galena (lead sulphide) | QSGW with the vertex | band gap by QSGW with the vertex 0.78 eV | least direct gap by QSGW with the vertex 0.78 eV; vs experimental value: band gap = 0.42 eV (NaCl type, 300 K, direct), smallest direct gap = 0.41 eV (rocksalt, 300 K)
Cd3Te2S (Cc) | r2SCAN+rVV10 | density 5.57 g/cm³ | energy above competing phases 18 meV/atom | cohesive energy 2.60 eV/atom
Sc3BO6 (0 2 1) (Cmc21) | HSE06, as a correction to r2SCAN+rVV10 | ionisation energy by HSE06 7.22 eV | electron affinity by HSE06 at the most stable face 1.56 eV
Mn2Fe3Ga3 (Pmmm), (001) surface | r²SCAN | surface energy 1.3 J/m2
Li2SnSiS4 (I-42m) | HSE06 | calculated least direct gap 2.56 eV
stannite Ag2CdSnS4 | r2SCAN+rVV10 | elongation of the equilibrium shape 1 | flatness of the equilibrium shape 1.41 | share of the equilibrium shape on its main form of face 29 % | mean surface energy of the equilibrium shape 0.55 J/m² | formation energy of a 5 nm particle -0.326 eV per atom | sphericity of the equilibrium shape 0.93
Ba3Sc4O9 (R-3) | the study of doping limits (r2SCAN, against HSE06's band edges) | p-type doping limit above the valence-band top 0.87 eV | n-type doping limit below the conduction-band bottom 0.28 eV
CaFe2Si2 (I4/mmm), V(Fe)^× defect | r²SCAN | change of the net moment by a vacancy 2.07 μB
BaCa7Ti8O24 (1 1 2) (I-4m2) | r²SCAN | surface energy 1.4 J/m2
chalcopyrite zinc germanium diphosphide (I-42d) | a search for surface states (r2SCAN) (remark: may differ on a face or cut of like energy) | calculated semilocal surface band gap 0.76 eV
Cs3GeSe3 (1 1 1) (C2/c) | r2SCAN+rVV10 | ionization energy 2.9 eV
Li3Mg4In (R-3m) | r²SCAN | volume 20 Å³/atom
orthorhombic GdVO3, Vac(O)^× defect, O-rich conditions | r²SCAN | formation energy 6.1 eV
CaHfSb2 (10-14) (R-3m) | the study of adsorption in HSE06+D4 (starting from r2SCAN's structures) | adsorption energy of H by HSE06+D4 0.46 eV | adsorption energy of S by HSE06+D4 -0.96 eV | adsorption energy of H less that of S by HSE06+D4 1.42 eV
CaLa2Sb2 (P4/mbm) | r2SCAN+rVV10 | density 5.79 g/cm³ | energy above competing phases -9 meV/atom | cohesive energy 4.51 eV/atom | states at Fermi level 0.29 per eV per atom
CuHg2GaS4 (I-4) | HSE06 | net magnetic moment 0.0 μB/atom